Calculated properties

According to r2SCAN meta-GGA, Sc2CoZn3 [R-3m] has a reflectance (450 nm) of 49 %, a reflectance (550 nm) of 57 %, a reflectance (633 nm) of 63 % and a reflectance (650 nm) of 63 %.